HSE06 hybrid DFT gives the (10-11) surface of CsNdTe2 (R-3m) (ending in half a plane of Cs over Te, from the bulk band edges) (remark: 4f levels left out) a VBM depth below vacuum of 4.39 eV.